First-principles data

## Sn5PbSiO8 [P1], close pair
LC-ωPBE results
calculated maximum bandgap in the neighbourhood of the Fermi energy: 7.162 eV
calculated gap between the highest occupied and lowest unoccupied levels: 7.162 eV

## Li<sub>2</sub>TiN<sub>2</sub> [No. 164], (11-20) facet, film thickness 4.6 Å
PBEsol results
calculated electronic band gap: 0.81 eV

## Nb<sub>4</sub>SnC<sub>2</sub>P [No. 187], (11-20) facet, film thickness 4.9 Å
PBEsol results
WF: 3.87 eV

## Sr<sub>2</sub>InSn [No. 11], (100) facet, film thickness 12.5 Å
rev-vdW-DF2 results
density of states N(E) averaged over approximately E<sub>F</sub> ± 0.2 eV: 0.710 states/eV per atom